cubic copper (Cu) [No. 225], (100) cleavage through a layer of substitutional Ni on Cu sites, Γ_Ni = 3.92 nm⁻² (1 per 4 primitive 2D cells), cell charge q = 0, cleaved between atomic planes spaced by 1.79 Å; PBEsol on rescaled r2SCAN geometries (remark: not checked against measurements); change in the rigid work of separation per Ni atom (from the pure crystal's) 0.40 eV; peak traction (in rigid separation, estimated at r2SCAN's peak opening) 26.8 GPa; relative change in the peak traction (from the pure crystal's, estimated at r2SCAN's peak opening) 7.4 %